Simulation summary

With DFT (r2SCAN), we obtain for YMgFe₂Co₂ (space group Imm2, No. 44) a calculated bandgap of 0.00 eV.
Calculations on Cs₂TiS₃ (space group Cmcm, No. 63) with hybrid DFT (HSE06) yield a calculated bandgap of 2.23 eV.
Calculations on Ag2AuGaF6 (space group P21/c) with hybrid DFT (HSE06) yield a calculated bandgap of 2.73 eV.
With DD-r2SCANH, we obtain for potassium isocyanate (KOCN) (space group Ima2, No. 46) a calculated bandgap of 8.86 eV.
Calculations on Pb₂ZnTeO₆ (space group R3, No. 146) with hybrid DFT (HSE06) yield a calculated bandgap of 2.81 eV.
With DD-r2SCANH with spin-orbit coupling, we obtain for CsKAs₂O₆ (space group P2₁, No. 4) a calculated bandgap of 8.08 eV.
Calculations on VSbO₃ (space group Pnma, No. 62) with r2SCAN+U yield a calculated bandgap of 0.50 eV.
Calculations on BaBe₂V₂O₈ (space group P3̄, No. 147) with hybrid DFT (HSE06) yield a calculated bandgap of 5.10 eV.